DFT results

Crystal	Case	Method	Remark	Mean initial-state O 1s binding-energy shift (relative to the same atoms without the defect) [eV]
amorphous InGaZnO4 of low density (5.53 g/cm³)	13 O atoms (those within 4 Å of the defect) at interstitial H (charge -1; as H on metal; nearest metals Zn at 1.6 Å, Zn at 1.7 Å, In at 3.2 Å, In at 3.4 Å and Zn at 3.4 Å)	r²SCAN	not checked against measurements; a learned potential made the glass; usually not the lowest form at this charge; without the cell's charged background, about 0.2 eV higher per unit of positive charge	0.04